When rock-salt HgTe in Fm-3m is calculated with HSE06, the average DOS within approximately ±0.4 eV of the Fermi level is 0.430 states/eV per atom.

When a P dopant on a Sb site (site 2 of 3) in ordered In₀.₂₅Ga₀.₇₅As₀.₂₅Sb₀.₇₅ in Pm (substitution level 1/12) is calculated with PBEsol, the average DOS within approximately ±0.4 eV of the Fermi level is 0.060 states/eV per atom.